(100)-oriented δ-ZnCl$_{2}$ surface, reaction Zn* + en(g) → Zn(en)* (en = ethylenediamine) at a top Zn atom (originally bonded to 4 Cl), periodic surface cell, 1.82 nm² in area; ωB97M-V//r2SCAN+rVV10 (remark: not checked against measurements); reaction energy of the ligand's uptake -1.39 eV
SiC (F$\bar{4}$3m, cubic), full screw dislocation, b = 1/2⟨110⟩, ξ ∥ ⟨110⟩, most favourable core geometry identified, periodic array of dipoles with cores spaced 15 Å; DFT-r2SCAN (remark: not checked against measurements; a split core, whose energy depends on the cell; the lowest core is split in two, so its energy depends on the cell); E$_{c}$ at r$_{0}$ = b 0.965 eV/Å; total dislocation energy per unit length, core plus elastic 1.943 eV/Å
amorphous multicomponent oxide with In, Ga and Zn cations in a mole ratio of 1:3:2, O vacancy holding two H (charge +1; as two H on metals; the missing O was bonded to 1 In, 1 Ga and 2 Zn; nearest metals Ga at 1.7 Å, Zn at 1.9 Å, Zn at 2.3 Å, In at 2.8 Å and Zn at 3.5 Å); DFT-HSE06 (remark: not checked against measurements; a learned potential made the glass); energy with respect to the mean of the two adjacent charge states (positive means this state is never stable) 2.13 eV
Ir(CH$_{2}$CHCH$_{2}$)$_{3}$ adsorbed at the (011) face of IrSi with Si termination (axis convention b < a < c); optB88-vdW//rev-vdW-DF2 (remark: the same calculation in rev-vdW-DF2 missed its lab check on binding energies); free energy of adsorption with harmonic vibrational contributions at 200 °C and 10 Pa -0.90 eV; free energy of adsorption with harmonic vibrational contributions at 300 °C and 10 Pa -0.60 eV; free energy of adsorption with harmonic vibrational contributions at 400 °C and 10 Pa -0.30 eV
reconstruction of the clean β-phase Ga$_{2}$O$_{3}$ (010) face, with 5.1 O removed per nm² and 2 Br put in place of each, periodic surface cell, 1.37 nm² in area; r2SCAN+rVV10 (remark: a rebuilt layer, which a real surface needn't reach); change in vacuum level on surface modification, aligned to the potential in the slab interior 0.07 eV
single N-for-O substitution in an amorphous oxide with cation composition In:Ga:Zn = 4:1:1, mean across sites; DD-PBE0 (remark: a learned potential made the glass; not checked against measurements, and a related check on crystals missed; the sites that gave a value needn't be typical); ΔE for filling V_O with ½N$_{2}$ (q = +2 → -1, E$_{F}$ = E$_{CBM}$, negative if favorable) 0.76 eV
GaEt3 adsorbed on a free monolayer of MoS2, coverage 0.72 per nm², intact; r2SCAN+rVV10; minimum nonbonded Ga(ads)···S(surf) distance 3.16 Å
(2×1)-reconstructed Si(100) surface with each dimer atom capped by one Cl, O atom (in C4H12HfO4; bonded to C and Hf; one of 2 alike) of reacted Hf(OMe)4 (turned into C4H12Cl2HfO4 (with Cl2 from the slab, on Si)), adsorbate coverage of 0.85 per nm²; r2SCAN+rVV10 (remark: other products may be lower); O–C bond length 1.40 Å; O–Hf bond length 1.91 Å; height along the surface normal, measured from the adsorbate-free slab's topmost heavy atom 2.0 Å